Computed values

At the DFT-r2SCAN level, CsPd9Ag6S2 in P-3 shows a K0 of 62 GPa.
At the vdW-DF-cx level, rhombohedral GeSe in R3m shows a net magnetization of 0.0 Bohr magnetons per atom.
At the DFT-r2SCAN level, the hafnium nitride Hf2N3 in Ia-3, no. 206 shows a net magnetization of 0.0 Bohr magnetons per atom.
At the r2SCAN, for its lowest face level, Ti5Sn2B8 in P-3m1 shows a surface energy γ of 0.40 J m⁻² and a work function Φ of 4.80 eV.
According to DFT-r2SCAN, intermetallic Zr2Ag2Al in I4/mmm, no. 139 has a net magnetization of 0.0 Bohr magnetons per atom.
At the the study of adsorption in HSE06+D4 (starting from r2SCAN's structures) level, a (102) slab of silver zinc aluminum sulfide AgZn2AlS4 in I-42m, no. 121 (slab: large) shows a HSE06-D4 adsorption energy of CO of -0.70 eV.
According to DFT-r2SCAN, the actinium beryllium oxide Ac4Be3O9 in R32, no. 155 has a G of 56 GPa and an E-modulus of 148 GPa.
At the DFT-r2SCAN level, CaYHf8C3N7 in P2/m shows an energy above the convex hull of competing phases of 5 meV/atom.
At the DFT-r2SCAN level, an intermetallic V7Ir(114) slab in I4/mmm, no. 139 shows a γ_surf of 2.9 J m⁻².
At the DFT-r2SCAN level, GdH3Lu2O3 in Pnma, no. 62 shows a volumetric mass density of 8.53 g/cm^3, an energy above the convex hull of competing phases of 13 meV/atom and a cohesive energy of 5.57 eV per atom.
At the DFT-r2SCAN level, the lanthanum copper aluminum oxide La2CuAlO6 in R-3, no. 148 shows a G of 84 GPa and an E-modulus of 219 GPa.
At the r2SCAN+rVV10 level, the tin telluride SnTe in Cmcm, no. 63 shows a net magnetization of 0.0 Bohr magnetons per atom.